First-principles data

DFT-PBEsol predicts that orthorhombic Ba$_2$SeS$_2$ (space group No. 36) has an electron effective mass of 0.50 electron masses.
SCAN+rVV10 gives BaSrCa2O4 (space group Cmmm) (remark: doubtful) an electron effective mass of 0.56 electron masses.
mBJ gives monoclinic Cd$_2$Be$_4$SOTe$_4$ (space group No. 5) an electron effective mass of 0.30 electron masses.
DFT-PBEsol gives tetragonal KAcSnPbSe$_4$ (space group No. 119) an electron effective mass of 0.11 electron masses.
DFT-r2SCAN gives monoclinic Ca$_3$MoO$_6$ (space group No. 12) an electron effective mass of 1.24 electron masses.
DFT-PBEsol gives rhombohedral KBa$_2$InBr$_6$ (space group No. 146) an electron effective mass of 1.31 electron masses.
DFT (LDA) gives monoclinic MgPb$_3$S$_4$ (space group No. 12) an electron effective mass of 0.24 electron masses.
DFT-HSE06 gives tetragonal Ga$_3$BN$_2$P$_2$ (space group No. 115) an electron effective mass of 0.22 electron masses.
DFT-r2SCAN predicts that monoclinic Sr$_2$HfSnO$_6$ (space group No. 12) has an electron effective mass of 0.40 electron masses.
DFT-PBEsol predicts that Ba2MgF6 (space group P-3m1) has an electron effective mass of 0.83 electron masses.
TM predicts that RbKAu2C4 (space group I4/mmm) has an electron effective mass of 0.48 electron masses.
MGGAC predicts that rhombohedral Rb$_3$SbF$_6$ (space group No. 146) (remark: doubtful) has an electron effective mass of 2.07 electron masses.
rMGGAC predicts that tetragonal MgAl$_2$Te$_4$ (space group No. 111) has an electron effective mass of 0.66 electron masses.
DFT (LDA) predicts that TlHfS2Cl (space group P21/m) (remark: doubtful) has an electron effective mass of 0.82 electron masses.
DFT-HSE06 predicts that monoclinic RbSnH$_2$ (space group No. 5) has an electron effective mass of 0.42 electron masses.
optB86b-vdW predicts that tetragonal CaNbNO$_2$ (space group No. 99) (remark: doubtful) has an electron effective mass of 0.62 electron masses.
DFT-PBEsol gives orthorhombic SrGa$_2$S$_2$Se$_2$ (space group No. 66) an electron effective mass of 0.41 electron masses.
DFT-PBEsol gives tetragonal ZnTa$_2$O$_6$ (space group No. 136) an electron effective mass of 0.91 electron masses.
DFT-r2SCAN gives tetragonal KTl$_2$NbSe$_4$ (space group No. 121) (remark: doubtful) an electron effective mass of 1.03 electron masses.
rVV10 gives monoclinic Sb$_3$GaS$_4$Te$_2$ (space group No. 8) an electron effective mass of 0.37 electron masses.
optB86b-vdW+U predicts that monoclinic ZnHfSiO$_5$ (space group No. 15) has an electron effective mass of 0.49 electron masses.
DFT-HSE06 gives rhombohedral ZnHfO$_3$ (space group No. 148) an electron effective mass of 0.41 electron masses.
revTPSS predicts that tetragonal PbGaAlSe$_4$ (space group No. 125) has an electron effective mass of 0.16 electron masses.
r²SCAN+rVV10 gives trigonal Sc$_3$In$_2$AlN$_6$ (space group No. 164) an electron effective mass of 0.61 electron masses.